crystal & symmetry & system & theory & remark & mean electron effective mass [m_e] \\
\hline
Al1 Ga6 In1 N8 & Cm & - & PBEsol & - & 0.17 \\
Ge2 Mg3 N6 Si1 & P31m & - & RPBE & - & 0.15 \\
HfSSe & P21/m & - & PBE+D3(BJ) & - & 0.65 \\
ordered W$_{0.5}$Mo$_{0.5}$Te$_{2}$ & Pmma & 2D sheet, 3 layers thick & LDA & doubtful & 0.59 \\
S1 Se1 W1 & R3m & 2D sheet, 2 layers thick & LDA & - & 0.64 \\
As1 Ga2 In1 P2 & Imm2 & - & BLYP & - & 0.04 \\
Al3 As3 In2 P2 & R3m & - & PBE & - & 0.08 \\
Al1 In1 S3 & R$\bar{3}$ & - & LDA & - & 0.11 \\